Simulation summary

## amorphous In-Zn oxide (In:Zn = 5:1), O atom (bonded to 4 In at 2.11 to 2.46 Å), defect-free, quenched sample 4
LAK on r²SCAN geometries results
remark: such values missed their lab check; a learned potential made the glass
quadrupole coupling C_Q of ¹⁷O: 3.28 MHz

## amorphous Al2O3 with a surface OH density of 7.2 nm⁻², Hf atom (bonded to 4 N, and to O of the surface) of intact adsorbed Hf(NEt2)4, 0.45 nm⁻² coverage
r²SCAN on r²SCAN+rVV10 geometries results
remark: one small patch, and a learned potential made the glass; the surface is metastable, as it has a lower form; at best metastable, as a reacted form is lower
Bader charge of Hf (ground state): 2.40 e
Bader charge of Hf (with the core hole, counting its charge): 2.39 e
adsorbate's gain of Bader electrons with the core hole (which overstates the charge transfer): 0.12

## a-In–Ga–Zn–O with cation ratio In:Ga:Zn = 3:1:2, In atom (with a share of the trapped electrons; neighbours O at 2.16, 2.30, 2.44, 2.47 and 2.56 Å; nearest metal Zn at 2.69 Å; 1.86 Å from the defect) at an O vacancy holding one H (charge -1; as H on metal; the missing O was bonded to 1 In and 2 Zn; nearest metals Zn at 1.8 Å, In at 1.9 Å, Zn at 1.9 Å, In at 3.1 Å and Ga at 3.5 Å)
r2SCAN results
remark: a learned potential made the glass; it may ionize in a larger cell; metals trap two of the electrons, and in HSE06 such forms are almost never as stable as charge +1
gain of s electrons in the atom's sphere (relative to the same atom without the defect): 0.22

## m-HfO2, Zr_Hf-Lu_Hf associate, charge 0, spin 1/2, about C1 symmetry, nucleus: Hf with 7 O at 2.04 to 2.20 Å, 2.11 Å from the atom with the most spin
HSE06 results
remark: the isotropic part lacks core polarization
principal ¹⁷⁷Hf hyperfine value (smallest in size): -18.5 MHz
principal ¹⁷⁷Hf hyperfine value (middle in size): -19.8 MHz
principal ¹⁷⁷Hf hyperfine value (largest in size): -21.5 MHz

## reaction Rh(CH2CHCH2)(CO)2* → Rh(CO)2* + CH2CHCH2* on the Al/Rh termination of RhAl(110) precovered by CH2CHCH2 at 2.0 per nm², supercell area of 1.01 nm²
harmonic transition-state theory on optB88-vdW//rev-vdW-DF2 results
remark: the same calculation in rev-vdW-DF2 missed its lab check on clean surfaces' barriers; the saddle has no imaginary mode on a rigid slab; the saddle is mainly another motion than the bond's breaking; may be too fast, as any rise to the separated fragments isn't counted
log10 of the forward rate constant in s⁻¹ (200 °C): 6.2
log10 of the forward rate constant in s⁻¹ (300 °C): 7.4
log10 of the forward rate constant in s⁻¹ (400 °C): 8.3
log10 of the reaction probability per collision from the gas (300 °C, if the layer doesn't block it): 0.0

## wurtzite AlN in P63mc, Hf on Al's site next to interstitial N, in its lowest form at each charge
HSE06 results
remark: not checked against measurements
lowest principal value of the elastic dipole (positive if it expands the crystal) (charge -2, Fermi level at the valence band top): 3.7 eV
middle principal value of the elastic dipole (positive if it expands the crystal) (charge -2, Fermi level at the valence band top): 30.8 eV
highest principal value of the elastic dipole (positive if it expands the crystal) (charge -2, Fermi level at the valence band top): 38.0 eV

## heavily silicon-doped AlN (P63mc, 2.78% of the aluminum replaced, 1.3×10²¹ dopant atoms/cm³), q = 0 dopants in a periodic supercell, undoped-host r2SCAN lattice parameters, site symmetry C_s, scalar-relativistic
r2SCAN results
remark: not checked against measurements; another form is close in energy, and other methods may prefer it; the conduction band edge is ill-defined
shift on doping of the lowest level into which the conduction band edge splits (majority spin): -0.853 eV
spectral weight of the lowest level into which the conduction band edge splits (majority spin): 23 %
shift on doping of the second-lowest level into which the conduction band edge splits (majority spin): 0.053 eV
spectral weight of the second-lowest level into which the conduction band edge splits (majority spin): 73 %

## reactant complex of the gas-phase insertion WH2Cp2 + GeH2 → WH(GeH3)Cp2, multiplicity: singlet
r²SCAN-D4//ωB97X-D3(BJ) results
remark: not checked against measurements
enthalpy at 298 K relative to the separated reactants: -102.3 kJ/mol

## Ruddlesden-Popper form of Sr4Hf3O10, (001) epilayer, biaxial strain 0%, SG P21/c, ideal R-P axes, a ≤ b
PBEsol on r²SCAN+rVV10 geometries results
remark: not checked against measurements; the Ruddlesden-Popper cell can't hold tilts that may lower it
mean Born effective charge of Sr along a: 2.44 e
mean Born effective charge of Sr along b: 2.44 e
mean Born effective charge of Sr along c: 2.59 e
mean Born effective charge of Hf along a: 5.67 e
mean Born effective charge of Hf along b: 5.67 e
mean Born effective charge of Hf along c: 5.37 e

## Al3InP4 in P-43m, Cr_i center, ordered alloy
HSE06 results
remark: a lower state may be missing; a less sure level; a charge may not be stable; this method missed its lab check on levels
zero phonon line (electron capture at charge +2): 2.17 eV
relaxation energy (electron capture at charge +2): 0.27 eV
emission peak if radiative (electron capture at charge +2): 1.90 eV
emission width at 300 K (electron capture at charge +2): 0.30 eV

## the reaction Ru(PhEt)* + O* → Ru(cyclo[C(CHCH3)CHCHCHCHCH])* + OH* on Ru(0001), PhEt: ethylbenzene
harmonic transition-state theory on rev-vdW-DF2 results
remark: this method missed its lab check on barriers; an adsorbate's ring lies on the surface, and has nearly left its metal; the barrier may be too low, as DFT didn't follow the whole path
log10 of the backward rate constant in s⁻¹ (300 °C, per site at unit coverages): 2.6

## a-In–Ga–Zn–O with cation ratio In:Ga:Zn = 1:3:6, O atom (bonded to 1 In, 1 Ga and 1 Zn; 3.11 Å from the defect) at an O vacancy with one H 2.4 Å away (charge -1; as H on metal; the missing O was bonded to 2 In, 1 Ga and 1 Zn; the metals nearest to the vacant site are In at 1.7 Å, Ga at 1.9 Å, Zn at 2.3 Å, In at 2.6 Å and Zn at 3.4 Å)
r2SCAN results
remark: not checked against measurements; a learned potential made the glass; it may ionize in a larger cell; metals trap two of the electrons, and in HSE06 such forms are almost never as stable as charge +1; without the cell's charged background, about 0.2 eV higher per unit of positive charge; with the core hole its sign may differ
initial-state O 1s binding-energy shift (relative to its element's mean in the defect-free film): -0.73 eV
initial-state O 1s binding-energy shift (relative to the same atom without the defect): -0.04 eV